Calculated properties

Q: What does GGA-PBEsol give for atomic phosphorus adsorbed on the (0001) surface of ruthenium in No. 194 (unreconstructed, with the A step (close-packed, with a square microfacet), on the vicinal (01-19) surface with terraces 10.5 Å wide on average, between A and B steps in turn, one P per 8.1 Å of step) (remark: the same calculation in r2SCAN+rVV10 missed its lab check)?
A: The energy gain on moving from the preferred terrace site to the preferred step site (positive if more stable at the step) is 0.85 eV, the change in step energy per unit length on moving P from the terrace to the step is -105 meV/Å, the log10 of the step-to-terrace site occupancy ratio (most stable site of each, dilute Boltzmann estimate at 25 °C) is 14.3, the log10 of the step-to-terrace site occupancy ratio (most stable site of each, dilute Boltzmann estimate at 200 °C) is 9.0 and the log10 of the step-to-terrace site occupancy ratio (most stable site of each, dilute Boltzmann estimate at 400 °C) is 6.3.